First-principles data

Q: What does DFT-LDA give for an ultrathin sheet of AgSbGa2S5?
A: The theoretical occupied-unoccupied gap is 0.000 eV.

Q: What does HSE give for a (100)-oriented CoNi3 surface in Imm2 (6.1 Å thick film)?
A: The theoretical energy gap is 0.00 eV.